Calculated properties

| Crystal | Space group | System | Method | Remark | ¹⁷O Fermi contact term [MHz] | Electron–nuclear dipolar coupling constant T for ¹⁷O (A∥ = A_iso + 2T) [MHz] |
|---|---|---|---|---|---|---|
| monoclinic HfO2 | P21/c, #14 | Si substitutional on Hf adjacent to a W substitutional on Hf (Si(Hf)–W(Hf)), charge -2, spin 1, about C1 symmetry, nucleus: O with 1 Si at 1.70 Å and 2 Hf at 2.13 to 2.15 Å, 4.6 Å from the atom with the most spin | r2SCAN on HSE06 geometries | may be spin-contaminated; in a test radical the isotropic part was over 25% off the all-electron value | 17.1 | 3.99 |